Computed values

compound & symmetry & functional & result \\
\hline
Fe2SiP & Pmc21 & r2SCAN & N_3d(E$_{F}$) of Fe in states/(eV·Fe atom) 0.72; N_3p(E$_{F}$) of Si in states/(eV·Si atom) 0.086; N_3p(E$_{F}$) of P in states/(eV·P atom) 0.078 \\
Na$_{2}$LiCdBr$_{5}$ & Cmc2$_{1}$ & HSE06 & calculated VBM–CBM gap 4.12 eV \\
C$_{12}$H$_{12}$BrPS & P$\bar{1}$ & r2SCAN+rVV10 shifted to the HSE06 gap & static refractive index n(0) 1.84; optical dielectric constant 3.37; n(589 nm) 1.89; optical birefringence (λ → ∞) 0.237; birefringence at 589 nm 0.266; Abbe no. 19 \\
Sr$_{2}$Co$_{2}$GaC & Immm & r2SCAN & N_4d(E$_{F}$) of Sr in states/(eV·Sr atom) 0.18; N_3d(E$_{F}$) of Co in states/(eV·Co atom) 0.52; N_4s(E$_{F}$) of Ga in states/(eV·Ga atom) 0.018; N_4p(E$_{F}$) of Ga in states/(eV·Ga atom) 0.41; N_2p(E$_{F}$) of C in states/(eV·C atom) 0.24 \\
SrCaAgZn & F-43m & r2SCAN & dip position in the reflection spectrum 560 nm; reflectivity at the dip wavelength 33 % \\
Ag$_{4}$ICl$_{8}$ & C2/m & r2SCAN+rVV10 & mean Ag Bader volume 18.4 Å³; mean I Bader volume 28.5 Å³; mean Cl Bader volume 28.2 Å³ \\
Sc$_{2}$HfAl$_{9}$ & P4/mmm & r2SCAN & formation enthalpy -0.46 eV per atom \\
C7H9CoNO7 & P-1 & r2SCAN+U+rVV10 & elastic stiffness C44 14.0 GPa; elastic stiffness C55 10.9 GPa; elastic stiffness C66 42.9 GPa; elastic stiffness C14 -0.7 GPa; elastic stiffness C15 5.9 GPa; elastic stiffness C16 -9.0 GPa \\
TbGa$_{3}$ & P6$_{3}$/mmc & r2SCAN & modulus of rigidity (G) 48.3 GPa; modulus of elasticity 120 GPa; Poisson's ratio 0.25; crystal density 7.98 g/cm³; bulk modulus (K) 78.9 GPa; universal elastic anisotropy index 0.39 \\
Y$_{4}$W$_{2}$Si$_{3}$C$_{3}$ & C2/c & r2SCAN & Y 4d orbital occupancy per atom 2.1; W 5d orbital occupancy per atom 4.8; tungsten 5d band centre (filled states only, Fermi level at zero) -3.36 eV; Si 3p orbital occupancy per atom 2.9; silicon 3p band centre (filled states only, Fermi level at zero) -3.54 eV; C 2p orbital occupancy per atom 3.2 \\
Sc$_{3}$IrZn$_{3}$Ge$_{2}$ & P$\bar{6}$2m & r2SCAN & N_3d(E$_{F}$) of Sc in states/(eV·Sc atom) 0.66; N_5d(E$_{F}$) of Ir in states/(eV·Ir atom) 0.39; N_3d(E$_{F}$) of Zn in states/(eV·Zn atom) 0.017; N_4s(E$_{F}$) of Ge in states/(eV·Ge atom) 0.008; N_4p(E$_{F}$) of Ge in states/(eV·Ge atom) 0.26 \\
LaYPd$_{5}$Ge$_{2}$ & P4/mmm & r2SCAN & C$_{abs}$/V of a small sphere in water (400–700 nm) 19 μm²/μm³; C$_{abs}$/V of a small sphere in water (700–1350 nm) 4.8 μm²/μm³ \\
Rb2YMg3F12 & R-3m & r2SCAN & mean atomic volume 16.1 A^3/atom \\
AgInHfS$_{3}$ & Cmcm & r2SCAN & mean Ag Bader volume 24.1 Å³; mean In Bader volume 22.1 Å³; mean Hf Bader volume 12.3 Å³; mean S Bader volume 27.1 Å³ \\
Li$_{2}$TcBr$_{6}$ & R$\bar{3}$ & r2SCAN+rVV10 & Tc–Br nearest-neighbor distance 2.52 angstrom; Li–Br nearest-neighbor distance 2.69 angstrom \\
Sr$_{2}$Co$_{2}$Ge$_{2}$N & C2/m & r2SCAN & N 2p orbital occupancy per atom 4.4; nitrogen 2p band centre (filled states only, Fermi level at zero) -4.57 eV \\